First-principles data

β-ZrF4(100), ligand transfer F* + HBr → Br* + HF, which hands Br to a top Zr atom (originally bonded to 6 F), 1.54 nm² cell; rev-vdW-DF2//r2SCAN+rVV10 (remark: not checked against measurements); energy of the most strongly bound state found (relative to the separated reactants): -0.47 eV; reaction energy (from the most strongly bound state found to the separated products): 0.75 eV
GaF<sub>3</sub>(01-12), fivefold site, ligand transfer F* + BCl3 → Cl* + BFCl2, which hands Cl to a top Ga atom (originally bonded to 5 F), 2.01 nm^2 surface supercell; RPBE//r2SCAN+rVV10 (remark: not checked against measurements); energy of the most strongly bound state found (relative to the separated reactants): -0.69 eV
sixfold-coordinated site on ScF<sub>3</sub>(100), ligand transfer F* + SiCl2(CH3)2 → Cl* + SiFCl(CH3)2, which hands Cl to a top Sc atom (originally bonded to 6 F), 1.62 nm^2 surface supercell; HSE06-D3(BJ)//r2SCAN+rVV10 (remark: not checked against measurements); energy of the most strongly bound state found (relative to the separated reactants): -1.57 eV
surface-fluorinated wurtzite ZnO(10-10), θ(F) = 11.9 nm⁻², ligand transfer F* + Al(CH3)3 → CH3* + AlF(CH3)2, which hands CH3 to a top Zn atom (originally bonded to 4 F and 1 O), 1.34 nm^2 surface supercell; rev-vdW-DF2//r2SCAN+rVV10 (remark: not checked against measurements; the surface is metastable, as it has a lower form); energy of the most strongly bound state found (relative to the separated reactants): -2.27 eV; reaction energy (from the most strongly bound state found to the separated products): 1.67 eV
fluorinated β-Ga2O3(010), with 11.6 F per nm², ligand transfer F* + PCl3 → Cl* + PFCl2, which hands Cl to a top Ga atom (originally bonded to 3 F and 2 O), 1.37 nm² cell; HSE06-D3(BJ)//r2SCAN+rVV10 (remark: not checked against measurements; the surface is metastable, as it has a lower form); energy of the most strongly bound state found (relative to the separated reactants): -1.36 eV; reaction energy (from the most strongly bound state found to the separated products): 0.61 eV
amorphous HfF<sub>4</sub> (a-HfF<sub>4</sub>), ligand transfer F* + BBr3 → Br* + BFBr2, which hands Br to a top Hf atom (originally bonded to 6 F), 1.39 nm^2 surface supercell; ωB97M-V//r2SCAN+rVV10 (remark: not checked against measurements; one site of one small amorphous model); energy of the most strongly bound state found (relative to the separated reactants): -1.02 eV; reaction energy (from the most strongly bound state found to the separated products): 0.53 eV
amorphous HfO<sub>2</sub> with 6.7 F/nm², ligand transfer F* + Ga(CH3)3 → CH3* + GaF(CH3)2, which hands CH3 to a top Hf atom (originally bonded to 5 F and 1 O), 1.19 nm^2 surface supercell; r2SCAN+rVV10 (remark: not checked against measurements; one patch of a glass that a learned potential made; the surface is metastable, as it has a lower form); energy of the most strongly bound state found (relative to the separated reactants): -1.32 eV; reaction energy (from the most strongly bound state found to the separated products): 2.25 eV
amorphous AlF<sub>3</sub> (a-AlF<sub>3</sub>), ligand transfer F* + SiHCl(CH3)2 → Cl* + SiHF(CH3)2, which hands Cl to a top Al atom (originally bonded to 5 F), 1.39 nm^2 surface supercell; RPBE//r2SCAN+rVV10 (remark: not checked against measurements; one site of one small amorphous model); energy of the most strongly bound state found (relative to the separated reactants): -0.62 eV; reaction energy (from the most strongly bound state found to the separated products): 0.62 eV
InF<sub>3</sub> (01-12) surface, ligand transfer F* + BBr3 → Br* + BFBr2, which hands Br to a top In atom (originally bonded to 6 F), 1.17 nm^2 surface supercell; RPBE//r2SCAN+rVV10 (remark: not checked against measurements); energy of the most strongly bound state found (relative to the separated reactants): -1.53 eV; reaction energy (from the most strongly bound state found to the separated products): 0.54 eV
surface-fluorinated monoclinic ZrO<sub>2</sub>(-111) (F coverage: 18.0 atoms/nm²), ligand transfer F* + Al(C2H5)3 → C2H5* + AlF(C2H5)2, which hands C2H5 to a top Zr atom (originally bonded to 5 F and 3 O), 1.33 nm^2 surface supercell; rev-vdW-DF2//r2SCAN+rVV10 (remark: not checked against measurements; the starting site has a lower form; the surface is metastable, as it has a lower form); energy of the most strongly bound state found (relative to the separated reactants): -1.57 eV; reaction energy (from the most strongly bound state found to the separated products): 1.66 eV
ZnF<sub>2</sub> (110) surface, ligand transfer F* + SiCl4 → Cl* + SiFCl3, which hands Cl to a top Zn atom (originally bonded to 5 F), 1.65 nm^2 surface supercell; RPBE//r2SCAN+rVV10 (remark: not checked against measurements); energy of the most strongly bound state found (relative to the separated reactants): -0.31 eV; reaction energy (from the most strongly bound state found to the separated products): -0.23 eV
MgF<sub>2</sub> (110) surface, ligand transfer F* + BCl3 → Cl* + BFCl2, which hands Cl to a top Mg atom (originally bonded to 5 F), 1.58 nm^2 surface supercell; r2SCAN+rVV10 (remark: not checked against measurements); energy of the most strongly bound state found (relative to the separated reactants): -1.24 eV